DFT results

formula; symmetry; system; functional; remark; formation energy E_f [eV]
NiCu2Al4; R3m; Ni_Al^{×} (site 3 of 4), 28 atoms per supercell, pure elements as reference; PBE; -; -0.81
Bi6TeSe5; P3m1; neutral Se-on-Bi antisite (site 1 of 6), 36-atom cell, from the pure elements; LDA; doubtful: it includes the strain energy of another functional's geometry; -0.31
HfSSe; -; Se_S^{×} in a sheet, 36 atoms per supercell, pure elements as reference; SCAN; doubtful: it includes the strain energy of another functional's geometry; 0.45
Be3ZnO4; I-42m; neutral Zn-on-Be antisite (site 2 of 2), under +0.5% of biaxial strain in the (001) plane, 32-atom cell, from the pure elements; PBEsol; -; 3.00
MgSn3O4; Pmm2; V_O^{×} (next to 2 Mg and 2 Sn), 32 atoms per supercell, pure elements as reference; r2SCAN+D3(BJ); -; 5.33
Cd3ZnS4; P-43m; Cd_i^{×}, 32 atoms per supercell, pure elements as reference; PBE; -; 2.44
YNbO4 (yttrium orthoniobate); P21; V_O^{×} (site 1 of 4), 24 atoms per supercell, pure elements as reference; PBE; doubtful: it includes the strain energy of another functional's geometry; 5.17
chalcopyrite AGS; I-42d; V_Ga^{×}, 32 atoms per supercell, pure elements as reference; PBE; -; 4.26
Al4P3As; Amm2; neutral P vacancy (site 1 of 2), 32-atom cell, from the pure elements; PBEsol; -; 3.97
Li2PdAl; F-43m; Pd_Al^{×}, 32 atoms per supercell, pure elements as reference; PBE; -; 0.34
Nb2Cr2CN; P21/m; neutral Cr vacancy (next to 1 C), 24-atom cell, from the pure elements; LDA; doubtful: it includes the strain energy of another functional's geometry; 3.60
enargite-type copper(I) tetrathiophosphate; -; Cu_P^{×}, 32 atoms per supercell, pure elements as reference; WC; doubtful: it includes the strain energy of another functional's geometry; 1.61